r2SCAN+rVV10 run on AgAuBr4 (space group C2/c, #15) finished: principal component of the electric field gradient at the gold site = -0.59 ×10²¹ V/m², asymmetry parameter η of the Au EFG tensor = 0.84, unsigned quadrupole coupling constant (QCC) of Au = 7.75 MHz, highest Au NQR frequency = 4.31 MHz
r²SCAN run on Mg2NbIr2 (space group Cmmm) finished: principal component of the electric field gradient at the iridium site = 5.52 ×10²¹ V/m², asymmetry parameter η of the Ir EFG tensor = 0.43, unsigned quadrupole coupling constant (QCC) of Ir = 109 MHz, highest Ir NQR frequency = 56.1 MHz
r2SCAN+rVV10 run on K4Pu3TiS8 (space group R-3m) finished: m(Pu) = 4.72 μB, m(Ti) = 0.89 μB
r2SCAN+SOC run on TlGeRuO6 (space group P312, #149) finished: Ru orbital moment for magnetization along [0.05 0 1] = -0.017 μB, O orbital moment for magnetization along [0.05 0 1] = 0.004 μB, Ru orbital moment for magnetization along [1 0 −0.05] = -0.010 μB
r²SCAN run on Sc4IrBi2 (space group I4/mcm) finished: principal component of the electric field gradient at the iridium site = -21.0 ×10²¹ V/m², asymmetry parameter η of the Ir EFG tensor = 0.00
DD-RSH-CAM run on Ba2TiS4 (space group P21/m), interstitial H (remark: further charges may be stable) finished: transition level (+1/−1) above E_v = 2.54 eV, transition level (+1/−1) below E_c = 1.47 eV
r2SCAN+SOC run on MgMnF5 (space group P2_1/c, #14) finished: m_orb(Mn) for M ∥ b = -0.007 μB
r²SCAN run on La3AuGa3Ge2 (space group P-62m, #189) finished: unsigned quadrupole coupling constant (QCC) of Au = 88.3 MHz, highest Au NQR frequency = 44.2 MHz
r²SCAN run on SrIr2B2 (space group Fddd, #70) finished: principal component of the electric field gradient at the iridium site = 33.4 ×10²¹ V/m², asymmetry parameter η of the Ir EFG tensor = 0.18
r²SCAN run on Cs2RbMnH6 (space group I4/mmm, #139) finished: Mn-3d N(E_F) per eV per Mn atom = 0.046, H-1s N(E_F) per eV per H atom = 0.015
r2SCAN+rVV10 run on Sr2Au2Bi (space group Immm, #71) finished: principal component of the electric field gradient at the gold site = 34.8 ×10²¹ V/m², asymmetry parameter η of the Au EFG tensor = 0.49
r²SCAN run on V2PtC (space group R-3m, #166) finished: principal component of the electric field gradient at the carbon site = 0.09 ×10²¹ V/m²